Simulation summary

| Formula | Space group | Case | Functional | Remark | Result |
|---|---|---|---|---|---|
| FrInTe2 | P63/mmc | lattice parameters set to FrLuTe2 values | r²SCAN | - | min. optical phonon freq. at Γ (imag. as negative) 23.72 cm-1 |
| Rb2YH5 | I4mm | - | GGA-PBEsol | - | crystal density 1.747 g/cm³; mean distance to the closest neighbouring atom 2.262 Å; cell length a 6.836 Å; c-axis length 10.78 Å; average distance from the Y site to its 4 nearest neighbors 2.092 Å |
| RbKMgGeO4 | I-4 | - | LDA | - | Debye characteristic temperature from elastic data 307.8 K |
| CaCuTeF | P4/nmm | +1.5% isotropic strain within the (001) plane | SevenNet-0 (machine-learned potential) | - | min. optical phonon freq. at Γ (imag. as negative) -37.32 cm-1 |
| ordered PbSe0.8Te0.2 | R-3m | -2% isotropic strain within the (0001) plane | HSE06 | - | min. optical phonon freq. at Γ (imag. as negative) 16.44 cm-1 |
| Pt2PdCu3 | P4/mmm | - | r2SCAN+D3(BJ) | - | electronic density of states near the Fermi level (within about 0.2 eV) 0.826 states/eV per atom |
| CsBe4P2As | P4/mmm | - | r²SCAN | - | volume per atom 17.8 A^3/atom |
| SrRhSn | P4/nmm | uniaxial ε_[110] = +3%, ε⊥ = 0 | GGA-PBEsol | - | min. optical phonon freq. at Γ (imag. as negative) 71.27 cm-1 |
| LiCuGa2Se4 | I-42m | - | r²SCAN | - | volume per atom 22.3 A^3/atom |
| Ba2C2Te | C2/m | - | r²SCAN | - | first-shell ⟨d⟩ at the C site 1.256 Å |
| B4Al2N3P3 | C222 | - | MACE-MPA-0 (machine-learned potential) | doubtful: it relaxed to a cell whose proportions differ from the given one's by over 8% | Debye characteristic temperature from elastic data 652.3 K |
| ScAsO4 | P21/c | - | mTASK | - | direction-averaged hole mass mh (harmonic mean) 2.093 m_0 |
| Cs2LiBiCl6 | Fm-3m | - | GGA-PBEsol | - | theoretical VBM–CBM gap 3.54 eV |
| Hf2VMo2 | R-3m | - | r²SCAN | - | formation energy 0.07 eV per atom |
| AuPdSb | P213 | - | GGA-PBEsol | - | formation energy -0.18 eV per atom |
| La2YNi2 | Cmmm | - | HSE06 | - | theoretical VBM–CBM gap 0.00 eV |